DFT results

1. Sb2O5 in P21/c, +1.6% biaxial strain in the (100) plane, other dimensions held: PET-MAD-S 1.6 (machine-learned potential) energy difference ΔE with respect to the unstrained lattice 7.114 meV atom⁻¹, mean in-plane stress σ_∥ (positive = tensile) 5.989 GPa
2. monoclinic hafnium tin oxide Hf2SnO6 in C2, monoclinic: HSE06@PBE calculated lowest direct bandgap 5.363 eV